Simulation summary

SrCaCrNbO6 [Pc]
functional: HSE06
max. abs. magnetic moment per Cr atom (within atomic spheres): 2.42 Bohr magnetons

Cr4LaMn3O12 [Im-3]
functional: HSE06
max. abs. magnetic moment per Mn atom (within atomic spheres): 3.37 Bohr magnetons
max. abs. magnetic moment per Cr atom (within atomic spheres): 2.41 Bohr magnetons

BiCrHfO6 [P4_2nm]
functional: HSE06
max. abs. magnetic moment per Cr atom (within atomic spheres): 2.45 Bohr magnetons

CoIn2TeO8 [Cmmm]
functional: HSE06
max. abs. magnetic moment per Co atom (within atomic spheres): 2.40 Bohr magnetons

CoO8Pa2Sn [Cmmm]
functional: HSE06
max. abs. magnetic moment per Co atom (within atomic spheres): 2.62 Bohr magnetons

Br6Fr2MoNa [Fm-3m]
functional: HSE06
max. abs. magnetic moment per Mo atom (within atomic spheres): 2.25 Bohr magnetons

Ca2IrNiO6 [P2_1/c]
functional: HSE06
max. abs. magnetic moment per Ni atom (within atomic spheres): 1.69 Bohr magnetons
max. abs. magnetic moment per Ir atom (within atomic spheres): 1.22 Bohr magnetons
max. abs. magnetic moment per O atom (within atomic spheres): 0.20 Bohr magnetons

LaNi2O4 [C2/c]
functional: HSE06
max. abs. magnetic moment per Ni atom (within atomic spheres): 1.67 Bohr magnetons
max. abs. magnetic moment per O atom (within atomic spheres): 0.10 Bohr magnetons

Na4ZnMnO6 [C2]
functional: HSE06
max. abs. magnetic moment per Mn atom (within atomic spheres): 2.58 Bohr magnetons
max. abs. magnetic moment per O atom (within atomic spheres): 0.41 Bohr magnetons
max. abs. magnetic moment per Zn atom (within atomic spheres): 0.15 Bohr magnetons

CrGeO6Sn [P4_2nm]
functional: HSE06
max. abs. magnetic moment per Cr atom (within atomic spheres): 1.74 Bohr magnetons

CeO4Pa [I4_1/amd]
functional: HSE06
max. abs. magnetic moment per Ce atom (within atomic spheres): 0.92 Bohr magnetons

C22H32CuF2N4O6 [P-1]
functional: HSE06
max. abs. magnetic moment per Cu atom (within atomic spheres): 0.70 Bohr magnetons

ScSe [P63/mmc]
functional: HSE06
max. abs. magnetic moment per Sc atom (within atomic spheres): 0.35 Bohr magnetons

MoO3Ra [P4/mmm]
functional: HSE06
max. abs. magnetic moment per Mo atom (within atomic spheres): 0.98 Bohr magnetons

F6UV [Fm-3m]
functional: HSE06
max. abs. magnetic moment per V atom (within atomic spheres): 2.26 Bohr magnetons
max. abs. magnetic moment per U atom (within atomic spheres): 1.70 Bohr magnetons

F6FeTl3 [P2_1/c]
functional: HSE06
max. abs. magnetic moment per Fe atom (within atomic spheres): 4.12 Bohr magnetons